First-principles data

- Rb2CdSbH(010) in P21/m, #11, 9.4 Å film: DFT (PBEsol) electron affinity χ 1.89 eV
- ordered In0.5GaAl0.5Se3(110) in C2/c, #15, 8.4 Å film: HSE12 electron affinity χ 4.08 eV
- BiAs3S6 in P21/m, #11, two-dimensional structure, 2 layers: optB86b-vdW electron affinity χ 4.54 eV
- PbClBr(110) in Pnma, #62, 3.9 Å film: SOGGA electron affinity χ 3.66 eV
- CdZn2S3(100) in Imm2, #44, 3.9 Å film: DFT (PBEsol) electron affinity χ 3.53 eV
- Cu2ZnO3(100) in Pmmn, #59, 3.9 Å film: vdW-DF3-opt2 electron affinity χ 5.56 eV
- ordered Mg0.2Cd0.2Zn0.6Te(11-20) in R3m, #160, 6.6 Å film: HSE06 hybrid DFT electron affinity χ 3.33 eV
- MgZn2O3(010) in Pmn21, #31, 9.6 Å film: vdW-DF3-opt1 electron affinity χ 3.86 eV
- ordered Hf0.5Zr0.5SSe in P21/m, #11, two-dimensional structure, 2 layers: HISS (remark: doubtful: the k-points may have missed a band edge, or a crossing of bands) electron affinity χ 5.03 eV
- ordered CdS0.6Se0.4(010) in Cm, #8, 6.3 Å film: r2SCAN meta-GGA electron affinity χ 3.98 eV
- ordered Ga0.5Al0.5Se0.5S0.5 in P-3m1, #164, two-dimensional structure, 4 layers: r2SCAN+D3(BJ) electron affinity χ 4.44 eV
- KTaO3(11-20) in R-3, #148, 8.1 Å film: TM electron affinity χ 2.12 eV
- ordered Mg0.5Cd0.5S0.25Te0.75(010) in Cm, #8, 4.4 Å film: HSE06 hybrid DFT electron affinity χ 3.05 eV
- CdHg3Te4 in R3m, (11-20) surface, 4.6 Å film: DFT (PBEsol) electron affinity χ 3.63 eV
- RbHS in R3m, (11-20) surface, 7.7 Å film: DFT (PBEsol) electron affinity χ 1.69 eV
- NaAlP2Se6, As substituting for P in a sheet, 25% As: HSE06 hybrid DFT electron affinity χ 3.85 eV
- BeTlSbCl6 in P3, #143, two-dimensional structure, 1 layer: r2SCAN meta-GGA (remark: doubtful) electron affinity χ 1.69 eV
- KCuTe, (11-20) slab, about 11 Å thick (on the ordered crystal's own axes), with Na for the outermost K: HSE06 hybrid DFT electron affinity χ 2.86 eV
- BaV2O6(010) in C2/m, #12, 7.5 Å film: HISS electron affinity χ 3.23 eV
- Rb2PtAs2 in Cmcm, (100) surface, 13.2 Å film: HLE16 electron affinity χ 2.05 eV
- Ra2TeF2 in I4/mmm, (100) surface, 8.9 Å film: r2SCAN meta-GGA electron affinity χ 1.52 eV
- Pb2OF2(100) in P42/nmc, #137, 16.3 Å film: r2SCAN meta-GGA electron affinity χ 3.04 eV
- NbOBr2, In substituting for Nb (In_Nb) in a sheet, 1 in 8: r2SCAN+SOC electron affinity χ 5.40 eV
- Sn2Ge3C(11-20) in P3m1, #156, 7.9 Å film: r2SCAN meta-GGA electron affinity χ 4.34 eV